Ni5Si (C2/m) by PBEsol -> electronic density of states near the Fermi level (within about 0.4 eV) 1.285 states/eV per atom, spin polarization P close to the Fermi level -6.94 %, maximum local spin moment 0.102 μB
antiperovskite Sc3CSn by HSE06 -> electronic density of states near the Fermi level (within about 0.4 eV) 0.380 states/eV per atom
WSO2 (Cmmm) by PBEsol -> electronic density of states near the Fermi level (within about 0.4 eV) 0.287 states/eV per atom, highest zone-center phonon frequency of the computed cell 922.3 1/cm
Hf2CuAg (Cmm2) by optB88-vdW -> electronic density of states near the Fermi level (within about 0.4 eV) 0.521 states/eV per atom
TiCr3N4 (Pm-3m) by PBEsol (remark: not the ground state) -> electronic density of states near the Fermi level (within about 0.4 eV) 0.719 states/eV per atom, spin polarization P close to the Fermi level 48.71 %, GH 157.6 GPa, Young's modulus E in the Hill approximation 395.8 GPa, highest zone-center phonon frequency of the computed cell 546.2 1/cm, maximum local spin moment 2.016 μB
TaNbVN3 (P3) by PBEsol -> electronic density of states near the Fermi level (within about 0.4 eV) 0.271 states/eV per atom, GH 175.7 GPa, Young's modulus E in the Hill approximation 441.5 GPa, stiffness matrix element C11 517.1 GPa, stiffness matrix element C12 222.2 GPa, stiffness matrix element C13 145.6 GPa
Ti4Ta3VMn2 (Amm2) by HSE12s (remark: doubtful: it relaxed to a cell whose proportions differ from the given one's by over 8%) -> electronic density of states near the Fermi level (within about 0.4 eV) 0.706 states/eV per atom, energy of mixing ΔE_mix (reference states: Ti2V2Mn and Ti2Ta2Mn, both in space group I4/mmm) 47.32 meV/atom
Cu4Sn (I4/m) by optB86b-vdW -> electronic density of states near the Fermi level (within about 0.4 eV) 0.267 states/eV per atom
CrRh2Sn (I4/mmm), uniaxially strained by -2% along [110] by TM -> electronic density of states near the Fermi level (within about 0.4 eV) 0.481 states/eV per atom, maximum local spin moment 2.786 μB
WO2 (P2_1/c) by rSCAN -> electronic density of states near the Fermi level (within about 0.4 eV) 0.159 states/eV per atom
LaCoPt2Al2 (Cccm) by PBEsol (remark: doubtful) -> electronic density of states near the Fermi level (within about 0.4 eV) 0.506 states/eV per atom
HfMoSn2S8 (C2/m), P = 0.5 GPa by r2SCAN+SOC -> electronic density of states near the Fermi level (within about 0.4 eV) 0.433 states/eV per atom